Calculated properties

formula	system	functional	integrated spin density summed over all As sites [electrons]	integrated spin density summed over all Ga sites [electrons]
cubic GaAs	vacant Ga site (Va<sub>Ga</sub>), charge 0, spin 3/2, about C3v symmetry	DFT-HSE06	2.61	0.39